Calculations on CdHg3SSeTe2 in Amm2 with HSE06 (remark: doubtful: the gap is so narrow that the bands may be inverted) yield an electron band mass of 0.02 m0.
With PBEsol, we obtain for As1 Ga2 S3 Sc1 in Cm an electron band mass of 0.39 m0.
With r²SCAN, we obtain for Mg3 Se5 Te1 Zn3 in P3m1 an electron band mass of 0.17 m0.
Calculations on S1 Se5 Te2 W4 in Cm with rVV10 yield an electron band mass of 0.49 m0.